{"compound": "cesium indium fluoride (Cs2InF5)", "space_group": "P4/mmm, #123", "method": "r2SCAN+D3(BJ)", "remark": "doubtful: it includes the strain energy of another functional's geometry", "formation energy per atom [eV/atom]": -2.98}
{"compound": "BaMoSbO6", "space_group": "P-31c", "method": "PET-OMat-S (machine-learned potential)", "K0 [GPa]": 85}
{"compound": "scandium tungsten fluoride (ScWF6)", "space_group": "Fm-3m, #225", "method": "PET-MAD-S 1.6 (machine-learned potential)", "lowest optical phonon frequency at Γ (imaginary shown as negative) [cm^-1]": 91.06}
{"compound": "francium nickel fluoride (Fr2NiF6)", "space_group": "Fm-3m, #225", "system": "(001)-plane biaxial strain: +1.5%", "method": "DFT (r2SCAN)", "remark": "doubtful", "me* [mₑ]": 5.77}
{"compound": "KLiSeO4", "space_group": "I-4m2, #119", "method": "DFT (PBEsol)", "remark": "doubtful: a missing or small moment may come from starting with too little spin, or none", "theoretical E_gap [eV]": 0.00}
{"compound": "CS14", "space_group": "R-3m, #166", "system": "2 GPa", "method": "rVV10", "me* [mₑ]": 0.46}
{"compound": "intermetallic LiLuNiPb", "space_group": "F-43m, #216", "system": "+1.5% biaxial strain parallel to (001), zero out-of-plane strain", "method": "MACE-MPA-0+D3(BJ) (machine-learned potential)", "total energy per atom referenced to zero strain [meV/atom]": 5.436, "average in-plane stress (tensile positive) [GPa]": 3.315}
{"compound": "gallium aluminum phosphide (Ga2AlP3)", "space_group": "Cm, #8", "system": "(010)-plane biaxial strain: +1%", "method": "GFN1-xTB (tight binding)", "V/N [Å3/atom]": 22.4}
{"compound": "La3Pt2N3P2", "space_group": "I4/mmm, #139", "system": "constrained to the La3Ni2N3P2 lattice", "method": "HISS", "density of electronic states g(E) within roughly 0.2 eV on either side of the Fermi level [states/eV per atom]": 0.199}
{"compound": "VRu7", "space_group": "Fm-3m", "method": "MACE-MPA-0 (machine-learned potential)", "polycrystalline longitudinal sound velocity [km s⁻¹]": 6.820, "speed of sound (shear waves, polycrystal) [km s⁻¹]": 3.870, "elastic Debye temperature θD [K]": 531.7}
{"compound": "ordered Cd0.5Hg0.5BeSe2", "space_group": "I-42m, #121", "method": "PET-OMat-S (machine-learned potential)", "K0 [GPa]": 56}
{"compound": "hexagonal tungsten carbide", "system": "uniaxial strain ε = -3% along [11-20]", "method": "PET-OMat-S (machine-learned potential)", "total energy per atom referenced to zero strain [meV/atom]": 19.70, "σ_uniaxial (tensile > 0) [GPa]": -20.29}
{"compound": "vanadium nitride (VN4)", "space_group": "P-1, #2", "method": "hybrid DFT (HSE06)", "remark": "not the ground state", "theoretical E_gap [eV]": 0.00}
{"compound": "ordered In0.2Ga0.8As0.2P0.2Sb0.6", "space_group": "P1, #1", "method": "MS2", "remark": "doubtful: it includes the strain energy of another functional's geometry", "formation energy per atom [eV/atom]": -0.16}
{"compound": "ordered Sn0.125Ge0.875", "space_group": "P-4m2, #115", "method": "DFT (PBEsol)", "K0 [GPa]": 63}
{"compound": "Ba6Re2N6O", "space_group": "R-3", "system": "-1.6% biaxial strain in the (0001) plane", "method": "SOGGA", "total magnetic moment per atom [μB/atom]": 0.00}